First-principles data

| Formula | Symmetry | Method | Result |
|---|---|---|---|
| Ba2Zn4In3Sn | P-4m2 | DFT-r2SCAN | average Bader volume per Ba atom 27.9 Å³; average Bader volume per Zn atom 21.3 Å³; average Bader volume per In atom 28.0 Å³; average Bader volume per Sn atom 30.4 Å³ |
| YZn₁₇Al | No. 160 | DFT-r2SCAN | average Bader volume per Y atom 16.0 Å³; average Bader volume per Zn atom 15.2 Å³; average Bader volume per Al atom 17.1 Å³ |
| Zr3Ru2Pd | P4/mmm | DFT-r2SCAN | average Bader volume per Zr atom 13.6 Å³; average Bader volume per Ru atom 21.8 Å³; average Bader volume per Pd atom 22.1 Å³ |
| KSrSmBr₆ | No. 163 | r2SCAN+rVV10 | average Bader volume per K atom 22.4 Å³; average Bader volume per Sr atom 19.6 Å³; average Bader volume per Sm atom 18.1 Å³; average Bader volume per Br atom 44.8 Å³ |
| VCoPt₂ | No. 123 | DFT-r2SCAN | average Bader volume per V atom 9.2 Å³; average Bader volume per Co atom 10.8 Å³; average Bader volume per Pt atom 17.5 Å³ |
| EuCo₂As₂ | No. 139 | DFT-r2SCAN | average Bader volume per Eu atom 18.6 Å³; average Bader volume per Co atom 12.7 Å³; average Bader volume per As atom 20.1 Å³ |
| CdPoAt | No. 12 | r2SCAN+rVV10 | average Bader volume per Cd atom 24.9 Å³; average Bader volume per Po atom 43.9 Å³; average Bader volume per At atom 50.8 Å³ |
| KAgHgSe₂ | No. 12 | r2SCAN+rVV10 | average Bader volume per K atom 21.2 Å³; average Bader volume per Ag atom 21.7 Å³; average Bader volume per Hg atom 26.5 Å³; average Bader volume per Se atom 34.3 Å³ |
| C₃H₃KO₃ | No. 14 | r2SCAN+rVV10 | average Bader volume per K atom 19.7 Å³; average Bader volume per H atom 6.7 Å³; average Bader volume per C atom 7.5 Å³; average Bader volume per O atom 18.2 Å³ |
| Pd4Ag3 | I4/mmm | DFT-r2SCAN | average Bader volume per Pd atom 15.8 Å³; average Bader volume per Ag atom 15.8 Å³ |
| MgHg | Pm-3m | DFT-r2SCAN | average Bader volume per Mg atom 6.8 Å³; average Bader volume per Hg atom 34.3 Å³ |
| C₃H₁₀NI | No. 11 | r2SCAN+rVV10 | average Bader volume per C atom 9.4 Å³; average Bader volume per H atom 5.9 Å³; average Bader volume per N atom 9.0 Å³; average Bader volume per I atom 54.0 Å³ |